DFT results

At the r2SCAN level, an O atom (neighbours Ga at 1.82 Å (which has 3 O), Ga at 1.87 Å (4 O), Ga at 1.99 Å (5 O); 3.69 Å from the defect) at interstitial H (charge 0; as a hydroxyl; nearest metals Ga at 2.2 Å, Ga at 2.6 Å, Ga at 2.7 Å, Ga at 2.7 Å and Ga at 2.7 Å) in amorphous Ga₂O₃ (remark: a learned potential made the glass; this form is never the stable one in HSE06) shows a s-orbital spin population in the atom's PAW sphere of 0.007 electrons and a p-electron spin moment of the atom within its PAW sphere of 0.051 electrons.